Compound	Symmetry	Case	Theory	Remark	Result
BeCO3	P4122	-	G0W0@r2SCAN	-	computed fundamental band gap from G₀W₀ 10.19 eV
Ge5La2Th3	R-3m, rhombohedral	-	r²SCAN	-	formation energy -0.85 eV atom⁻¹
As2BaMg2	I4/mmm, tetragonal	-	HSE	-	computed bandgap energy 1.12 eV
YHfTaB6	P-6m2	-	r²SCAN	-	volumetric mass density 9.30 g/cm^3; E_compound − E_competing phases 53 meV/atom; cohesive energy of the solid 7.01 eV atom⁻¹; Fermi-level density of states 0.09 per eV per atom
CsCl-type FeTi (211)	-	non-spin-polarized	r²SCAN	-	E_vac − E_F 3.53 eV
La3P2Sb	Immm, orthorhombic	-	r2SCAN+rVV10	-	V/N 30.0 Å3/atom
Ba4Zn3GeF16	P1	-	HSE	-	computed bandgap energy 5.72 eV
Ba4Ag3Si20	R3c	(11-20) surface	r²SCAN	-	E_vac − E_F 3.54 eV
τ-B6Ni20Ti3	-	-	r²SCAN	-	V/N 9.8 Å3/atom
Ag2MgO2	P-3m1	-	r²SCAN	the magnetic order is undecided	maximum local magnetic moment 0.34 μ_B; spontaneous magnetization 0.15 T; abs((N_↑ − N_↓)/(N_↑ + N_↓)) at E_F 79 %; magnetic energy difference ΔE = E_other − E_FM (lowest-energy other order) 4 meV per magnetic atom
BaO5SrTc	Pnma, orthorhombic	-	r²SCAN	-	shear modulus G 45 GPa; elastic modulus (E) 116 GPa
N19Nb18 (010)	C2, monoclinic	-	RPBE	-	adsorption energy of CO calculated with the RPBE functional -1.63 eV
AlI6La	P-1, triclinic	-	an estimate of Ce³⁺'s light (r2SCAN+U ΔSCF and a learned potential's force constants)	-	estimated Ce³⁺ Stokes shift 0.12 eV; estimated bandwidth of each component of the Ce³⁺ emission doublet at 300 K 133 meV
Hf4Zr7TaN12	C2/m	-	r²SCAN	-	V/N 11.8 Å3/atom
HNOW	P3m1, trigonal	-	r2SCAN+rVV10	-	volumetric mass density 9.42 g/cm^3; E_compound − E_competing phases -55 meV/atom; cohesive energy of the solid 5.80 eV atom⁻¹
Ca8Mn15BeP16	P1	-	HSE	-	computed bandgap energy 1.26 eV